Simulation summary

bare (100) facet of CoO, reaction CoCl2* + pyridine(g) → CoCl2(py)* (py = pyridine) at a top Co atom (originally bonded to 5 O), 1.42 nm² cell; rev-vdW-DF2//r2SCAN+rVV10 (remark: not checked against measurements; its electronic state is in doubt); reaction energy of the ligand uptake step -1.20 eV
ruthenium monoaluminide (Pm-3m), Ar randomly substituted for Ru, 6.1 per 100 lattice sites, or 12% of the Ru sites, atoms at rest, averaged over directions; LDA + Kubo-Greenwood on PBEsol geometries (remark: many defects may have changed form on relaxing); residual resistivity ρ<sub>0</sub> 129 micro-ohm cm; residual resistivity per unit defect concentration 21 μΩ cm per % of sites
non-crystalline In–Ga–Zn oxide with [In]:[Ga]:[Zn] = 3:2:1, In atom (bonded to 5 O; to 6 O without the defect; 2.83 Å from the defect) at an O vacancy holding two H (charge +2; as one H on metal and a hydroxyl; the missing O was bonded to 2 In, 1 Ga and 1 Zn; nearest metals Zn at 1.8 Å, Ga at 1.9 Å, In at 2.8 Å, In at 2.8 Å and In at 3.2 Å); HSE06 on r2SCAN geometries (remark: such values missed their lab check, which had only other elements; a learned potential made the glass); indium-115 quadrupolar coupling C_Q 312 MHz
4H-carborundum (P6<sub>3</sub>mc), Cd incorporated on the C sublattice, 4H polytype, hexagonal (h) C site, neutral, 2 unpaired electrons; r2SCAN + T-matrix (remark: not checked against measurements; leaves out scattering by the defect's spin or reorientation); frequency of the lowest phonon-scattering resonance, sharp or broad, determined from scattering phase shifts 2.8 THz
pristine Pd(111), surface Pd atom (bonded to H and 9 Pd; level with the adsorbate-free surface's top heavy atom; one of 3 alike) beside reacted SiHMe3 (split into C3H9Si (on Pd) and H (on Pd)), coverage 0.95 per nm²; r2SCAN+rVV10 (remark: other products may be lower); bond distance R(Pd–H) 1.79 Å; smallest bonded Pd–Pd distance 2.73 Å; upper end of the Pd–Pd bond-length range 2.81 Å
GaSe-type In<sub>2</sub>SSe homobilayer with Se-terminated inner faces and S-terminated outer faces in AbbA BaaB stacking, In pairs in the middle of each layer, sites lettered from the bottom, anions in capitals; optB86b-vdW (remark: not checked against measurements); interlayer shear mode of rigid layers 12.3 cm-1; rigid-layer compressional mode frequency 25.3 cm-1
H_i in a-In-Sn-Zn-O (In:Sn:Zn = 4:1:1), charge +1, as a hydroxyl whose O is bonded to Zn at 2.05 Å, In at 2.22 Å, In at 2.23 Å, with the next O 1.92 Å from H; r2SCAN (remark: a learned potential made the glass; this method's wavenumbers just missed their lab check); ν_O-H (harmonic) 3463 cm-1; O–H distance 0.979 Å; q<sub>Bader</sub>(H) 0.61 e
thermal ALD of Ru on Ru(0001) from Ru(hfac)2(CO)2, then HI, then H2, doses: 10 Pa for 2 s then 100 Pa for 10 s then 100 Pa for 10 s, with 5 s purges, hfac: hexafluoroacetylacetonate; a mean-field microkinetic model on optB88-vdW//rev-vdW-DF2 (worse than guessing on published processes) (remark: this model missed its lab check; the model has no sink for the precursor's carbon, so any that stays limits growth; no growth of Ru, with solid C favoured; that may be false, as this functional puts deposition too far uphill); net growth per cycle of ruthenium at a deposition temperature of 100 °C 0.040 atoms/nm²
zinc-blende ZnS (F-43m), Ti on Zn's site; HSE06 (remark: this method missed its lab check on levels); zero-phonon line energy E<sub>ZPL</sub> for capture of a hole by the defect with charge 0 1.88 eV; d<sub>FC</sub> (hole capture, initial charge state 0) 0.36 eV; average phonon energy ⟨ħω⟩ for hole trapping at a defect of charge 0 37 meV; lower bound on the Huang–Rhys factor S for hole capture in charge state 0 9.7; classical NMP hole-capture barrier (initial charge state 0) 1.62 eV; emission peak energy for radiative hole capture in charge state 0 1.52 eV
alpha-gallium(III) nitride, Li–F complex (Li<sub>Ga</sub>–F<sub>i</sub>), net spin 1 μB at charge -2 and 0 μB at charge -3; HSE06 (remark: the pair isn't bound at some charges; such energies were too low in their lab check); vertical optical ionization energy, electron to the conduction band, initial charge state -3 1.83 eV; vertical transition energy for radiative hole capture, initial charge state -3 1.38 eV
the aqueous cleavage of the Si-N bond of Si(NH2)3-NH2 (a cluster model of silicon nitride) by HF, no further explicit waters, etchant at 1 mol/L, associative path; LC-ωPBE-D3(BJ)/SMD//B3LYP-D4 (remark: this method missed its lab check; the change with temperature is unreliable; ωB97M-V's Si-N barriers are far below those from measured etch rates); lg(k/s⁻¹) per bond from Eyring theory at 80 °C and c(etchant) = 1 mol/L 7.3
Ru<sub>2</sub>Al<sub>3</sub> (I4/mmm), vacancy-assisted Ge migration, starting from Ge on Ru's site and a vacancy of Ru, whose lowest pair has Ge moved to Al's site, rich limits set by the pure elements or spontaneous vacancies, ignoring other compounds; PBEsol on r2SCAN geometries (remark: the same calculation in r2SCAN missed its lab check; an upper bound; diffusion in real samples may be far faster); activation energy of diffusion with equilibrium vacancies, Ru-rich 5.07 eV; activation energy of diffusion with equilibrium vacancies, Al-rich 3.39 eV